r2SCAN meta-GGA run on orthorhombic HfNiIr (Cmcm) finished: mean atomic volume = 14.8 Å3/atom
r2SCAN+rVV10 run on monoclinic Ti5Te8 (C2/m) finished: nearest-neighbour Ti–Te distance = 2.70 Å
r2SCAN meta-GGA run on ScZrAu2 (P4/mmm) finished: scandium electric field gradient (Vzz) = 1.19 ×10²¹ V/m², EFG asymmetry (Sc) = 0.00, Sc NQCC (absolute value) = 6.31 MHz, frequency of the uppermost Sc NQR line = 1.35 MHz, zirconium electric field gradient (Vzz) = -3.38 ×10²¹ V/m², EFG asymmetry (Zr) = 0.00
r2SCAN+U run on monoclinic MnTaO4 (C2/m) finished: mean local plus induced spin moment per Mn atom = 4 μ_B
r2SCAN meta-GGA run on monoclinic AgZnAl4 (C2/m) finished: DOS(EF) = 0.33 per eV per atom
r2SCAN+rVV10 run on InCrTe4 (C2/m) finished: bulk elastic modulus = 47 GPa
HSE06 hybrid DFT run on tetragonal Cs3GeF7 (P4/mbm) finished: calculated electronic band gap = 6.92 eV
r2SCAN meta-GGA run on rhombohedral Cs2ThU3O12 (R-3m) finished: me* in the ab plane = 13 m_0
r2SCAN+rVV10 shifted to the HSE06 gap run on C30H28N2NiS4 (P-1) finished: absorption threshold for vertical transitions at α = 1 μm⁻¹ = 3.86 eV, calculated E_onset − Eg = 0.25 eV, absorption threshold for vertical transitions at α = 10 μm⁻¹ = 3.94 eV, absorption coefficient at 589 nm from direct transitions = 0.00 per μm, ideal solar conversion efficiency of a 0.5 micron thick PV cell without phonon-assisted absorption = 0.4 %
HSE06 hybrid DFT run on triclinic CeAgH2Br8 (P-1) finished: largest sphere-integrated Ag moment magnitude = 0.30 μ_B, largest sphere-integrated Br moment magnitude = 0.13 μ_B
r2SCAN meta-GGA run on rhombohedral CaNi2Sn (R-3m) finished: mean net atomic charge of Ca from Bader analysis = 1.40 e, mean net atomic charge of Ni from Bader analysis = -0.58 e, mean net atomic charge of Sn from Bader analysis = -0.24 e
r2SCAN meta-GGA run on silver(I) nitrate phase II finished: bulk elastic modulus = 35 GPa [expt.: bulk modulus 28.8 GPa]
r2SCAN+rVV10 run on orthorhombic CaInBi (Pnma) finished: mean Bader atomic volume of calcium = 16.2 Å^3, mean Bader atomic volume of indium = 29.2 Å^3, mean Bader atomic volume of bismuth = 46.9 Å^3
r2SCAN meta-GGA run on tetragonal NbMoIr2 (P4/mmm) finished: DOS(EF) (with SOC) = 0.74 per eV per atom
r2SCAN with spin–orbit coupling run on orthorhombic barium iodide finished: energy separation of the spin-split valence bands = 0.00 meV, linear spin-splitting coefficient for holes = 0.00 eV Å, conduction band spin-splitting energy = 0.00 meV, conduction band spin splitting parameter αc = 0.00 eV Å
r2SCAN meta-GGA run on monoclinic Mn2Pd8Pt (C2/m) finished: DOS(EF) = 0.94 per eV per atom
r2SCAN meta-GGA run on cubic Sr12MgGa6 (Im-3) finished: magnetic moment = 0.02 Bohr magnetons per atom
r2SCAN meta-GGA run on tetragonal Zr2Rh4Ir2B (I4/mmm) finished: plasma frequency ωp = 4.64 eV, Fermi-surface rms average of vF = 4.63 ×10⁵ m/s, ρ0λ product = 11.3 ×10⁻¹⁶ Ω m², smallest intraband plasma frequency = 4.55 eV, max. plasma freq. = 4.83 eV, resistivity–mean free path product along the best axis = 10.8 ×10⁻¹⁶ Ω m²
r2SCAN+rVV10 run on monoclinic KNa3Ag2Sb2 (Pm) finished: calculated electronic band gap = 0.90 eV
r2SCAN+rVV10 run on monoclinic Ba3PS (P21/m) finished: elastic modulus c46 = 1.9 GPa
r2SCAN meta-GGA run on Li2CoSnS4 (Pc) finished: Co 3d PDOS per atom integrated over occupied states = 7.4, mean energy of the filled cobalt 3d states measured from the valence band edge = -2.18 eV, Sn 5s PDOS per atom integrated over occupied states = 1.2, mean energy of the filled tin 5s states measured from the valence band edge = -8.37 eV, Sn 5p PDOS per atom integrated over occupied states = 2.0, S 3p PDOS per atom integrated over occupied states = 4.9
r2SCAN+U run on NH4NiGa2(PO4)3·2H2O (C2/c) finished: m*_DOS (electrons) = 17 m_0, conduction-band effective DOS at 300 K = 1.7e+21 cm⁻³, energy separation to the next conduction band of the same spin = 0.00 eV, separation between the spin-up and spin-down conduction band minima = 0.23 eV, hole effective mass = 5.8 m_0, valence band DOS mass = 3.8 m_0
r2SCAN meta-GGA run on monoclinic Sr2Fe2As2N (C2/m) finished: dE_g/dP = -36.1 meV/GPa, calculated dE_g/d ln V = 2.26 eV, calculated rate of change of the minimum vertical gap with the natural logarithm of volume = 2.30 eV, logarithmic derivative of the magnetic moment with respect to volume = 0.42, bulk modulus of elasticity = 62.6 GPa
r2SCAN+U run on tetragonal RbRaUO4 (I4mm) finished: me* in the ab plane = 2.0 m_0, electron effective mass along c = 26 m_0
r2SCAN+rVV10 run on orthorhombic CsFeScSe3 (Cmcm) finished: Cs 5p PDOS per atom integrated over occupied states = 6.0, occupied Cs 5p band centre relative to EF = -9.30 eV, Fe 3d PDOS per atom integrated over occupied states = 6.4, occupied Fe 3d band centre relative to EF = -3.74 eV, Sc 3d PDOS per atom integrated over occupied states = 1.7, Se 4p PDOS per atom integrated over occupied states = 4.9
r2SCAN+rVV10 shifted to the HSE06 gap run on monoclinic RbCaZnCl5 (C2/c) finished: RI (long-wavelength limit) = 1.64, electronic part of the relative permittivity (εel) = 2.68, index of refraction n for 589 nm light = 1.66, birefringence Δn at long wavelengths = 0.018, double refraction for 589 nm light = 0.019, νd = 46
r2SCAN+U run on orthorhombic CaMgNp2O8 (Cmmm) finished: nearest-neighbour Np–O distance = 1.92 Å, nearest-neighbour Mg–O distance = 2.14 Å, nearest-neighbour Ca–O distance = 2.25 Å
r2SCAN meta-GGA run on orthorhombic Hf4RhN2 (Cmcm) finished: reflectivity at 450 nm = 40 %, reflectivity at 550 nm = 48 %, reflectivity at 633 nm = 55 %, reflectivity at 650 nm = 56 %
r2SCAN meta-GGA run on cubic Sc2Ru6BC (Fm-3m) finished: C 2p PDOS per atom integrated over occupied states = 3.1, occupied C 2p band centre relative to EF = -5.42 eV
r2SCAN+U run on cubic Ra2YPuO6 (Fm-3m) finished: O 2p PDOS per atom integrated over occupied states = 4.9, mean energy of the filled oxygen 2p states measured from the valence band edge = -1.98 eV
r2SCAN meta-GGA run on tetragonal MgTa2Co2 (P4/mbm) finished: formation energy per atom = -0.03 eV per atom
r2SCAN meta-GGA run on trigonal Sr3Rh2Pd2As4 (P-3m1) finished: spectral position of the reflectivity minimum = 710 nm, R at the reflectance dip = 35 %